Simulation summary

- amorphous SiO2 surface with 4.1 OH groups per square nanometer, reaction O-H* + SiI4 → O-SiI3* + HI (first ligand exchange), 1.45 nm² surface cell: r2SCAN+rVV10 (remark: one patch of a glass that a learned potential made) highest occupied level of the slab (after the step, with any gaseous product gone, relative to vacuum) -6.91 eV, lowest unoccupied level of the slab (after the step, with any gaseous product gone, relative to vacuum) -2.85 eV, change in the cell's outward dipole (after the step, with any gaseous product gone, from the surface before the step) -0.03 e Å
- amorphous Si3N4 terminated with 4.3 F atoms and 4.3 NH groups per nm², etch step (*N)SiF3 + CF4(g) → *N(CF3) + SiF4(g) (CF4 breaking the last Si-N back bond; once the site has reacted with 2 HF), Si site with initial Si-F bond lengths of 1.57, 1.58 and 1.58 Å and Si-N of 1.67 Å, cleavage of the 1.67 Å bond, 1.16 nm² surface cell: r2SCAN+rVV10 (remark: one patch of a glass that a learned potential made; one site of one small amorphous model; the surface is metastable, as it has a lower form) highest occupied level of the slab (before the step, relative to vacuum) -6.19 eV, lowest unoccupied level of the slab (before the step, relative to vacuum) -1.97 eV